First-principles data

Ru2Hf2SiGe in P-6m2, No. 187, (2+2) SL by HSE => computed band gap 0.00 eV
ZnRhIrTi in F-43m, No. 216 by GGA-PBEsol => volume 13.7 Å³/atom
ZrNb2Cd in P42/mmc by GGA-PBEsol => bulk modulus 143 GPa
BiAuCa in P63mc, No. 186 by OFR2 => density of states within about 0.4 eV of the Fermi level 0.230 states/eV per atom
ZnFe4Hf in F-43m, No. 216 by GGA-PBEsol => density 10.33 g/cm³, mean distance to the nearest neighbour 2.490 Å, lattice constant a 6.697 Å, mean distance from Hf to its 16 nearest neighbours 2.809 Å
PtFe6Mn in Pmm2, No. 25 by MACE-MPA-0 (machine-learned potential) => volume 12.5 Å³/atom
VTaSi4 in P4/nmm, No. 129, (2+2) SL by r²SCAN => formation energy -0.36 eV/atom
Sn4Ca2Se3S3 in P2/m, No. 10, (1+1) SL by DD-r2SCANH => computed band gap 0.89 eV
Cd4S2SeTe in I-4 by SevenNet-0 (machine-learned potential) => bulk modulus 42 GPa
3R-TaS2 in R3m by rVV10 => density of states within about 0.4 eV of the Fermi level 0.652 states/eV per atom
lead diselenide in Pnnm, No. 58 by QSGW => median energy of the optical transitions 4.427 eV
PtYSiGe in Amm2, No. 38, (1+1) SL by PET-OMAD-S (machine-learned potential) => elastic Debye temperature 259.6 K
Cu3Ti2 in I4/mmm, No. 139 by HSE => density of states within about 0.4 eV of the Fermi level 0.440 states/eV per atom, spin polarisation near the Fermi level -8.21 %, largest spin moment on one atom 0.662 μB
CuAuAgIn in Pmm2, 1 + 1 superlattice by r²SCAN (remark: doubtful: it includes the strain energy of another functional's geometry) => formation energy -0.04 eV/atom
Ga3Al3Cu4Sc2 in P6/mmm, No. 191, (2+2) SL by r²SCAN => formation energy -0.35 eV/atom
Rb2K2AgAuP2 in C2, 1 + 1 superlattice by HSE => computed band gap 1.70 eV